We ran DFT (r2SCAN) on Ba2Ag(10-10) surface [P-3m1, No. 164] (t_film = 12.3 Å) and found that its average nearest-neighbor distance is 3.310 Å, its film thickness (nucleus to nucleus) is 10.70 Å and its shortest interatomic distance d_min is 3.290 Å.

We ran DFT (r2SCAN) on Ba2GaSnAs(0 1 0) surface [P21/m, No. 11] (t_film = 4.6 Å) and found that its average nearest-neighbor distance is 2.684 Å, its film thickness (nucleus to nucleus) is 2.540 Å and its shortest interatomic distance d_min is 2.299 Å.

We ran DFT (r2SCAN) on YCoSi(1 0 0) surface [P4/nmm, No. 129] (t_film = 7.8 Å) and found that its average nearest-neighbor distance is 2.406 Å, its film thickness (nucleus to nucleus) is 6.130 Å and its shortest interatomic distance d_min is 2.229 Å.

When W3CrB4(0 1 0) surface [Imm2, No. 44] (t_film = 7.7 Å) is calculated with DFT (r2SCAN) (remark: doubtful), the average nearest-neighbor distance is 2.031 Å, the film thickness (nucleus to nucleus) is 6.326 Å and the shortest interatomic distance d_min is 1.759 Å.

When Hg2ZnS3(1 0 0) surface [Cmc21, No. 36] (t_film = 6.0 Å) is calculated with hybrid DFT (HSE06), the average nearest-neighbor distance is 2.394 Å, the film thickness (nucleus to nucleus) is 4.057 Å and the shortest interatomic distance d_min is 2.369 Å.

We ran DFT (r2SCAN) on ZrNb2C2(1 0 0) surface [Immm, No. 71] (t_film = 6.4 Å) and found that its average nearest-neighbor distance is 2.131 Å, its film thickness (nucleus to nucleus) is 4.763 Å and its shortest interatomic distance d_min is 2.087 Å.

When W2RuNi2Si4(11-20) surface [P3m1, No. 156] (t_film = 5.9 Å) is calculated with DFT (r2SCAN), the average nearest-neighbor distance is 2.341 Å, the film thickness (nucleus to nucleus) is 4.138 Å and the shortest interatomic distance d_min is 2.266 Å.

We ran DFT (r2SCAN) on MgLa2P2(1 0 0) surface [P4/mbm, No. 127] (t_film = 11.5 Å) and found that its average nearest-neighbor distance is 2.829 Å, its film thickness (nucleus to nucleus) is 10.04 Å and its shortest interatomic distance d_min is 2.691 Å.

We ran DFT (r2SCAN) on Ti2Ag(1 0 1) surface [I4/mmm, No. 139] (t_film = 14.1 Å) and found that its average nearest-neighbor distance is 2.779 Å, its film thickness (nucleus to nucleus) is 12.89 Å and its shortest interatomic distance d_min is 2.648 Å.

We ran DFT (r2SCAN) on the (100) surface of Pd6CuAs [I4/mmm] (4.0 Å film) and found that its average nearest-neighbor distance is 2.534 Å, its film thickness (nucleus to nucleus) is 2.696 Å and its shortest interatomic distance d_min is 2.429 Å.

We ran DFT-PBEsol on a slab cut parallel to the (110) plane of HfPtPb (thickness of about 11 Å, with substitution of the outermost Pb by Si) and found that its average nearest-neighbor distance is 2.634 Å, its thickness d from the bottommost to the topmost atom is 8.820 Å and its nearest-neighbour distance from a substitution site to the rest of the slab is 2.501 Å.

When the (110) surface of TiNbSi4 [F222] (6.2 Å film) is calculated with DFT-PBEsol, the average nearest-neighbor distance is 2.444 Å, the film thickness (nucleus to nucleus) is 5.566 Å and the shortest interatomic distance d_min is 2.378 Å.

We ran HSE06+D3 on a sheet of Mg2Al2Se5 [P-3m1] (1 layer) and found that its average nearest-neighbor distance is 2.452 Å, its thickness d from the bottommost to the topmost atom is 12.66 Å and its unit-cell parameter a is 3.859 Å.

We ran DFT (r2SCAN) on CoAu8(1 0 0) surface [I4/mmm, No. 139] (t_film = 17.4 Å) (remark: not the ground state) and found that its average nearest-neighbor distance is 2.808 Å, its film thickness (nucleus to nucleus) is 15.97 Å and its shortest interatomic distance d_min is 2.713 Å.

When the (001) surface of BaHfSe3 [Cmcm] (13.0 Å film) is calculated with hybrid DFT (HSE06), the average nearest-neighbor distance is 2.711 Å, the film thickness (nucleus to nucleus) is 11.33 Å and the shortest interatomic distance d_min is 2.526 Å.

We ran DFT (r2SCAN) on La2CrAl3(10-10) surface [P63/mmc, No. 194] (t_film = 9.9 Å) and found that its average nearest-neighbor distance is 2.928 Å, its film thickness (nucleus to nucleus) is 8.556 Å and its shortest interatomic distance d_min is 2.743 Å.